Computed values

| Compound | Symmetry | Method | Result |
|---|---|---|---|
| Ba4GdSbO8 | Cmmm, orthorhombic | r2SCAN meta-GGA | electron mass parallel to the a-axis 0.50 m_0; c-axis electron effective mass 0.51 m_0; me* along b 0.80 m_0 |
| Ba2NiTeO6 | R-3m | r2SCAN+U | mn* parallel to the (001) plane 5.7 m_0; c-axis electron effective mass 38 m_0 |
| BaUO2(PO4)F | P2_1/c, monoclinic | r2SCAN meta-GGA | me* along b 40 m_0 |
| Fr3KSe2 | P-4m2 | r2SCAN+rVV10 | mn* parallel to the (001) plane 0.29 m_0; c-axis electron effective mass 0.30 m_0 |
| GaPSe2S2 | P222, orthorhombic | r2SCAN+rVV10 | electron mass parallel to the a-axis 0.98 m_0; me* along b 1.5 m_0; c-axis electron effective mass 3.6 m_0 |
| Rb2AlH2F3 | Cmmm | r2SCAN meta-GGA | electron mass parallel to the a-axis 1.0 m_0; c-axis electron effective mass 1.5 m_0; me* along b 2.5 m_0 |
| Rb2AgPa2Se6 | C2/m, monoclinic | r2SCAN+rVV10 | me* along b 5.2 m_0; electron mass parallel to the a-axis 5.6 m_0 |
| BaIn2(P2O7)2 | C2/c, monoclinic | r2SCAN meta-GGA | me* (15° from [100]) 0.48 m_0; effective electron mass m*e (⊥ to that direction) 0.54 m_0 |
| Ca(XeF2)4(AsF6)2 | P2_1, monoclinic | r2SCAN+rVV10 | me* (2° from [100]) 1.7 m_0; me* along b 2.0 m_0; electron effective mass at 2° from c* 5.4 m_0 |
| tavorite-type LiAl(PO4)F | - | r2SCAN meta-GGA | conduction-band effective mass 17° off the bc-plane normal 0.55 m_0; effective electron mass m*e (⊥ to that direction) 0.52 m_0 |
| K2NiF4-type rubidium tetrafluorozincate | - | r2SCAN meta-GGA | mn* parallel to the (001) plane 0.49 m_0; c-axis electron effective mass 0.50 m_0 |
| C6H13InO3 | P1 | r2SCAN+rVV10 | effective electron mass at 10° to the [110] direction 1.9 m_0; electron effective mass at 5° from c* 2.4 m_0; effective electron mass at 5° to the [1−10] direction 5.6 m_0 |
| Ce3MgAlS7 | P6_3, hexagonal | r2SCAN meta-GGA | c-axis electron effective mass 31 m_0 |
| Cs2PbCl3F | Immm, orthorhombic | r2SCAN+rVV10 | me* along b 0.15 m_0; electron mass parallel to the a-axis 1.4 m_0; c-axis electron effective mass 4.2 m_0 |
| NaBi3O2(AsO4)2 | P1, triclinic | r2SCAN meta-GGA | effective electron mass at 24° to the [1−1−1] direction 0.34 m_0; me* (22° from [100]) 0.68 m_0; effective electron mass at 18° to the [01−1] direction 1.6 m_0 |
| Na2CaThF8 | I-4m2, tetragonal | r2SCAN meta-GGA | mn* parallel to the (001) plane 9.8 m_0; c-axis electron effective mass 34 m_0 |